Computed values

At the MS2 level, a nanosheet of Ta₂SiTe₂ shows an E_vac − E_F of 4.6 eV.